{"compound": "interstitial Si near the interface of HfO2/SiO2 on Si(001)", "system": "2.6 Å into the amorphous SiO2 from interface 1, the upper (001) face of Si against SiO2, bonded to 2 O at charge +2, bonded to 1 O + 2 Si at charge -2", "method": "HSE06", "remark": "one site in one model; one charge is only metastable; includes a wider rearrangement of the stack; the defect moves or rebonds away from this site; not converged with the cell's size; this method missed its lab check", "trap energy ET − EV for the -1/-2 transition, referenced to the Si valence band [eV]": 1.29, "depth of the (-1/-2) transition level below the Si conduction band edge [eV]": -0.16, "-1/-2 CTL referenced to the VBM of amorphous SiO2 [eV]": 5.06, "EC − Et (-1/-2, a-SiO2) [eV]": 2.42, "-1/-2 CTL referenced to the VBM of amorphous HfO2 [eV]": 4.49, "EC − Et (-1/-2, a-HfO2) [eV]": 1.07}
{"compound": "oxygen vacancy with F added, close to the interface between SiO2 and Si(001) (model 3)", "system": "1.8 Å into the amorphous SiO2 from interface 1", "method": "HSE06", "remark": "one site in one model; its depth differs with its charge; this method missed its lab check", "trap energy ET − EV for the +1/0 transition, referenced to the Si valence band [eV]": 0.81, "trap energy ET − EV for the 0/-1 transition, referenced to the Si valence band [eV]": 1.07}
{"compound": "W substituting for Si near the interface between Si4O5N2 and Si(001)", "system": "1.4 Å into the amorphous Si4O5N2 from interface 2, at a site bonded to 1 N + 3 O", "method": "HISS", "remark": "one site in one model; the same calculation in HSE06 missed its lab check", "trap energy ET − EV for the +1/0 transition, referenced to the Si valence band [eV]": 0.86}